First-principles data

We ran transition-state theory on HSE06-D3(BJ)//r2SCAN+rVV10 with a ωB97M-V cluster correction on the etch step (*O)3SiF + HF(g) + H2O(g) → (*O)2SiF2 + *OH + H2O(g) (HF breaking the Si-O back bond, with H2O as the proton's relay; once the site has reacted with 1 HF) on bare (0001) surface of α-quartz SiO2, capped by siloxane (Si–O–Si) bridges (supercell cross-section 1.44 nm²) (remark: r2SCAN+rVV10 missed its lab check on barriers; the products lie above the transition state) and found that its log₁₀[k(25 °C)/s⁻¹] for reaction from the adsorbed complex is 0.7, its log₁₀[k(250 °C)/s⁻¹] for reaction from the adsorbed complex is 5.1 and its log₁₀[k(600 °C)/s⁻¹] for reaction from the adsorbed complex is 7.5.
When a lithium atom occupying a tantalum lattice site in anosovite-type tantalum(V) nitride (at the 4c position, 6 × N at ⟨d⟩ = 2.08 Å, Δμ = 0 for every species exchanged, relative to its elemental phase) is calculated with r2SCAN with HSE06 band edges (remark: not checked against measurements), the E_form (E_F at midgap) is 5.10 eV and the ground-state defect charge for E_F − E_V = E_g/2 is 1 e.
When cyclo[C(CHO)CHCHCHCH](ads) + O(ads) → cyclo[C(CO)CHCHCHCH](ads) + OH(ads) on Pt(111) is calculated with r2SCAN+rVV10//rev-vdW-DF2 (remark: not checked against measurements), the reaction energy for separately adsorbed reactants and products is -0.33 eV.
When SiH3CH3* on Si-terminated C54-TiSi2(111) with 3.7 preadsorbed N(CH3)2* per nm² (cell cross-section 1.36 nm^2) is calculated with rev-vdW-DF2 (remark: this method missed its lab check on clean surfaces), the binding energy to the surface (negative if bound) is -0.30 eV.